[GGA-PBE] In4P2AsSb (space group Pmm2): unit cell dimension a = 4.376 Å, cell parameter along the b axis = 4.376 Å, c-axis length = 12.36 Å, density ρ = 5.036 g cm⁻³, average nearest-neighbour interatomic distance = 2.656 Å, minimum distance from Sb to its nearest neighbors = 2.812 Å
[GGA-PBEsol] W3TaSi5 (space group Cm, no. 8): ΔE_f = -0.33 eV atom⁻¹
[HSE06@PBE] wurtzite GaN (space group P63mc), +0.5% uniaxial strain along [11-20]: calculated band gap = 2.89 eV [lab value: unstrained GaN (P63mc): band gap = 3.36 eV (bulk)]
[HSE06@PBE] Li2ZrWO6 (space group R3, no. 146): calculated direct band gap = 5.106 eV
[MS2] SnAsGe2 (space group Pmm2, no. 25), at 8 GPa: avg. Fermi velocity v_F = 9.890 10⁵ m/s
[PET-OMAD-S (machine-learned potential)] RuPt (space group P4/mmm, no. 123), -0.8% equibiaxial strain in (001): volume per atom = 14.0 Å³/atom
[revPBE] Pb3Ti2SiO9 (space group P4/mmm, no. 123): ΔE_f = -2.11 eV atom⁻¹
[PET-OMat-S (machine-learned potential)] Cd3ZnSe4 (space group P3m1) (remark: without LO-TO splitting): highest optical phonon frequency at Γ = 208 cm⁻¹